First-principles data

At the PBEsol on r2SCAN geometries level, an B atom dissolved interstitially in amorphous W39Si23N38 (relaxed from the largest voids, mean over sites) (remark: the same calculation in r2SCAN missed its lab check; a learned potential made the glass; some hops end in hardly any well; single hops understate the barrier to diffusion) shows a barrier of the easiest single hop of 1.05 eV and a solution energy at the easiest hop's saddle (against bulk B) of 0.89 eV.

According to RPBE//rev-vdW-DF2, the reaction Hf(CH3O)(MeCp)2(NH2)* → Hf(MeCp)2(NH2)* + CH3O* on Hf/N-terminated HfN(100) has an activation barrier from the adsorbed reactant of 1.17 eV.